According to PBE, the (100) CoGa3 surface (P4_2/mnm) (slab thickness = 12.5 Å) has a computed VBM–CBM gap of 0.0 eV. As measured, bulk CoGa3 (tetragonal, P42/mnm) has a band gap of 0 eV (a metal, no gap).